cubic lanthanum cobaltite, pressurized to 5 GPa
functional: r2SCAN+rVV10
remark: doubtful
maximum local spin moment: 1.507 Bohr magnetons